compound & symmetry & case & functional & misfit strain for the best simple lattice match to SrTiO3(111) [%] & lattice mismatch strain on SrTiO3(111) (best symmetry-preserving match) [%] & ε_misfit for the best simple lattice match to SrTiO3(111) without symmetry breaking [%] & minimum matching area on SrTiO3(111) within 2% lattice mismatch [Å²] \\
\hline
Sn3In3Cd2O12 & R3, rhombohedral & substrate: SrTiO3(111) & DFT (PBEsol) & 0.50 & 0.50 & 0.5 & 26 \\